Calculated properties

With HSE06 ΔSCF on r²SCAN+rVV10 geometries, we obtain for a surface Hf atom (bonded to 5 O and N, and to S of the adsorbate; 1.3 Å below the adsorbate-free surface's top heavy atom) beside intact adsorbed H2S on aminated monoclinic HfO2(001), with 3.8 bridging NH2 and 3.8 bridging OH per nm² (coverage 0.95 per nm²) (remark: its lab check passed, but had no case like this; the surface is metastable, as it has a lower form; its calibration, in a metal, may not carry over; less sure for a transition metal in a compound) a Hf 4f7/2 core ionization energy (relative to the vacuum level of the surface with no adsorbate, calibrated using one experimental peak) of 20.58 eV.